Computed values

According to EAM (force field), AuCuAl2 (P-3m1, no. 164) has an atomic volume of 18.1 Å³ per atom.